Task: estimate the LDA result for BiCaF8Sb (Cm) (remark: doubtful: it includes the strain energy of another functional's geometry).
Answer: formation energy -3.0 eV/atom

Task: estimate the HSE06 result for Ge4Pb3Si (Amm2).
Answer: calculated band gap 0.0 eV

Task: estimate the PBEsol result for O2RbSc (R-3m) (remark: doubtful: the cell is unstable against strain in DFT).
Answer: elastic constant C11 182.0 GPa, elastic constant C12 48.75 GPa, elastic constant C13 16.69 GPa, elastic constant C33 293.1 GPa and elastic constant C44 -40.70 GPa

Task: estimate the PBEsol result for AgPbTeF (P4/nmm) (remark: without LO-TO splitting).
Answer: highest zone-center phonon frequency 224 cm-1